{"compound": "elementary step CHNH2* + * → CNH2* + H* on Ru(0001)", "method": "harmonic transition-state theory on optB88-vdW//rev-vdW-DF2", "remark": "the same calculation in rev-vdW-DF2 missed its lab check on barriers", "decadic logarithm of the forward rate coefficient in s⁻¹ at 200 °C": 12.0, "decadic logarithm of the forward rate coefficient in s⁻¹ at 300 °C": 12.3, "decadic logarithm of the forward rate coefficient in s⁻¹ at 400 °C": 12.4, "log₁₀(k_−1/s⁻¹), reverse step, per site with θ = 1 for each reacting adsorbate, T = 300 °C": 6.6}
{"compound": "reaction CH* → C* + H* on Si-terminated tetragonal MoSi2(112)", "method": "harmonic transition-state theory on RPBE//rev-vdW-DF2", "remark": "the surface itself rearranges", "decadic logarithm of the forward rate coefficient in s⁻¹ at 200 °C": -5.6, "decadic logarithm of the forward rate coefficient in s⁻¹ at 300 °C": -2.3, "decadic logarithm of the forward rate coefficient in s⁻¹ at 400 °C": 0.0, "log₁₀(k_−1/s⁻¹), reverse step, per site with θ = 1 for each reacting adsorbate, T = 300 °C": 5.1}
{"compound": "reaction MoCp(CO)2(NO)* + O* → Mo(cyclo[CCHCHCHCH])(CO)2(NO)* + OH* on Mo(321)", "method": "harmonic transition-state theory on RPBE//rev-vdW-DF2", "log10 of the forward reaction rate per site in s⁻¹ at unit coverages and 200 °C": -8.0, "log10 of the forward reaction rate per site in s⁻¹ at unit coverages and 300 °C": -4.4, "log10 of the forward reaction rate per site in s⁻¹ at unit coverages and 400 °C": -1.8, "log₁₀(k_−1/s⁻¹), reverse step, per site with θ = 1 for each reacting adsorbate, T = 300 °C": -2.7}
{"compound": "the reaction CF3C(O)2CHC(CF3)O* → CHC(CF3)O* + CF3C(O)O* on Rh(211)", "method": "harmonic transition-state theory on RPBE//rev-vdW-DF2", "decadic logarithm of the forward rate coefficient in s⁻¹ at 200 °C": 13.0, "decadic logarithm of the forward rate coefficient in s⁻¹ at 300 °C": 13.1, "decadic logarithm of the forward rate coefficient in s⁻¹ at 400 °C": 13.1, "log₁₀(k_−1/s⁻¹), reverse step, per site with θ = 1 for each reacting adsorbate, T = 300 °C": -7.5}
{"compound": "Ta(CH3)2Cl2* → Ta(CH3)2Cl* + Cl* on the N-terminated ε-TaN(10-11) surface", "method": "harmonic transition-state theory on optB88-vdW//rev-vdW-DF2", "remark": "the same calculation in rev-vdW-DF2 missed its lab check on barriers", "decadic logarithm of the forward rate coefficient in s⁻¹ at 200 °C": 13.0, "decadic logarithm of the forward rate coefficient in s⁻¹ at 300 °C": 13.1, "decadic logarithm of the forward rate coefficient in s⁻¹ at 400 °C": 13.1, "log₁₀(k_−1/s⁻¹), reverse step, per site with θ = 1 for each reacting adsorbate, T = 300 °C": 5.5}
{"compound": "the reaction Pt(MeCp)(CH3)* → Pt(MeCp)* + CH3* on Pt(111)", "method": "harmonic transition-state theory on r2SCAN+rVV10//rev-vdW-DF2", "remark": "the same calculation in rev-vdW-DF2 missed its lab check on barriers", "decadic logarithm of the forward rate coefficient in s⁻¹ at 200 °C": 7.0, "decadic logarithm of the forward rate coefficient in s⁻¹ at 300 °C": 8.0, "decadic logarithm of the forward rate coefficient in s⁻¹ at 400 °C": 8.7, "log₁₀(k_−1/s⁻¹), reverse step, per site with θ = 1 for each reacting adsorbate, T = 300 °C": 7.2}
{"compound": "elementary step CH3CH2CHC* + * → CH3CHCHC* + H* on Ni(111)", "method": "harmonic transition-state theory on optB88-vdW//rev-vdW-DF2", "remark": "the same calculation in rev-vdW-DF2 missed its lab check on barriers", "decadic logarithm of the forward rate coefficient in s⁻¹ at 200 °C": 4.6, "decadic logarithm of the forward rate coefficient in s⁻¹ at 300 °C": 6.0, "decadic logarithm of the forward rate coefficient in s⁻¹ at 400 °C": 7.1, "log₁₀(k_−1/s⁻¹), reverse step, per site with θ = 1 for each reacting adsorbate, T = 300 °C": 6.8}
{"compound": "the reaction AlBr2I* → AlBrI* + Br* on Al-terminated Al3Ta(110)", "method": "harmonic transition-state theory on RPBE//rev-vdW-DF2", "decadic logarithm of the forward rate coefficient in s⁻¹ at 200 °C": 9.5, "decadic logarithm of the forward rate coefficient in s⁻¹ at 300 °C": 10.1, "decadic logarithm of the forward rate coefficient in s⁻¹ at 400 °C": 10.4, "log₁₀(k_−1/s⁻¹), reverse step, per site with θ = 1 for each reacting adsorbate, T = 300 °C": 11.5, "reactive sticking coefficient at 300 °C (log10)": 0.0}
{"compound": "the reaction AlH(CH3)2Cl* → AlH(CH3)2* + Cl* on Al/Rh-terminated RhAl(110)", "method": "harmonic transition-state theory on r2SCAN+rVV10//rev-vdW-DF2", "remark": "the same calculation in rev-vdW-DF2 missed its lab check on barriers; a bond is so stretched that an adsorbate may be little more than its pieces; the barrier may be far too high, as the path may not begin at the reactant's lowest pose; only an estimate, as no saddle converged", "decadic logarithm of the forward rate coefficient in s⁻¹ at 200 °C": 10.4, "decadic logarithm of the forward rate coefficient in s⁻¹ at 300 °C": 10.7, "decadic logarithm of the forward rate coefficient in s⁻¹ at 400 °C": 11.0, "log₁₀(k_−1/s⁻¹), reverse step, per site with θ = 1 for each reacting adsorbate, T = 300 °C": 10.3}
{"compound": "scission of surface-bound Ni(PF3)3 into surface-bound Ni(PF3)2 and PF3 on the Ni/Si termination of NiSi(111)", "method": "harmonic transition-state theory on RPBE//rev-vdW-DF2", "remark": "an earlier saddle may be higher", "decadic logarithm of the forward rate coefficient in s⁻¹ at 200 °C": 4.5, "decadic logarithm of the forward rate coefficient in s⁻¹ at 300 °C": 5.8, "decadic logarithm of the forward rate coefficient in s⁻¹ at 400 °C": 6.7, "log₁₀(k_−1/s⁻¹), reverse step, per site with θ = 1 for each reacting adsorbate, T = 300 °C": 2.3}
{"compound": "the reaction Si(CH3)2(CHCH2)* → Si(CH3)(CHCH2)* + CH3* on Cu(111)", "method": "harmonic transition-state theory on rev-vdW-DF2", "remark": "this method missed its lab check on barriers", "decadic logarithm of the forward rate coefficient in s⁻¹ at 200 °C": -1.0, "decadic logarithm of the forward rate coefficient in s⁻¹ at 300 °C": 1.5, "decadic logarithm of the forward rate coefficient in s⁻¹ at 400 °C": 3.3, "log₁₀(k_−1/s⁻¹), reverse step, per site with θ = 1 for each reacting adsorbate, T = 300 °C": 9.1}
{"compound": "*AlHF → *AlH + *F on the Al/Co-terminated CoAl(110) facet", "method": "harmonic transition-state theory on r2SCAN+rVV10//rev-vdW-DF2", "remark": "the same calculation in rev-vdW-DF2 missed its lab check on barriers; the slab's lower magnetic state isn't used", "decadic logarithm of the forward rate coefficient in s⁻¹ at 200 °C": -5.0, "decadic logarithm of the forward rate coefficient in s⁻¹ at 300 °C": -1.9, "decadic logarithm of the forward rate coefficient in s⁻¹ at 400 °C": 0.3, "log₁₀(k_−1/s⁻¹), reverse step, per site with θ = 1 for each reacting adsorbate, T = 300 °C": 11.5}
{"compound": "elementary step CNH* + * → CN* + H* on Ir(111)", "method": "harmonic transition-state theory on RPBE//rev-vdW-DF2", "decadic logarithm of the forward rate coefficient in s⁻¹ at 200 °C": -3.2, "decadic logarithm of the forward rate coefficient in s⁻¹ at 300 °C": -0.7, "decadic logarithm of the forward rate coefficient in s⁻¹ at 400 °C": 1.1, "log₁₀(k_−1/s⁻¹), reverse step, per site with θ = 1 for each reacting adsorbate, T = 300 °C": 4.7}
{"compound": "Langmuir–Hinshelwood reaction between MoO(NH2)Cl3* and H* giving MoO(NH2)Cl2* and HCl* on Mo/N-terminated beta-Mo2N(001)", "method": "harmonic transition-state theory on RPBE//rev-vdW-DF2", "remark": "close to its periodic image, so may depend on the cell's size; probably too high; only an estimate, as no saddle converged", "log10 of the forward reaction rate per site in s⁻¹ at unit coverages and 200 °C": -1.4, "log10 of the forward reaction rate per site in s⁻¹ at unit coverages and 300 °C": 1.4, "log10 of the forward reaction rate per site in s⁻¹ at unit coverages and 400 °C": 3.4, "log₁₀(k_−1/s⁻¹), reverse step, per site with θ = 1 for each reacting adsorbate, T = 300 °C": 10.7}
{"compound": "reaction RuF4* → RuF3* + F* on Al-terminated RuAl(100) precovered with 11.2 F per nm²", "system": "1.07 nm² surface supercell", "method": "harmonic transition-state theory on rev-vdW-DF2", "remark": "this method missed its lab check on clean surfaces' barriers; the surface itself rearranges; the layer rearranges into a higher form than its reference, and a lower one may exist", "decadic logarithm of the forward rate coefficient in s⁻¹ at 200 °C": 4.7, "decadic logarithm of the forward rate coefficient in s⁻¹ at 300 °C": 6.2, "decadic logarithm of the forward rate coefficient in s⁻¹ at 400 °C": 7.3, "log₁₀(k_−1/s⁻¹), reverse step, per site with θ = 1 for each reacting adsorbate, T = 300 °C": 8.4}
{"compound": "HfSi(210) surface reaction SiCl3I* → SiCl2I* + Cl* (Si-terminated slab, cell edges b < c < a)", "method": "harmonic transition-state theory on rev-vdW-DF2", "remark": "this method missed its lab check on barriers; an adsorbate has partly split; it probably has a faster way to split; no saddle was found on the path", "decadic logarithm of the forward rate coefficient in s⁻¹ at 200 °C": 12.9, "decadic logarithm of the forward rate coefficient in s⁻¹ at 300 °C": 13.1, "decadic logarithm of the forward rate coefficient in s⁻¹ at 400 °C": 13.1}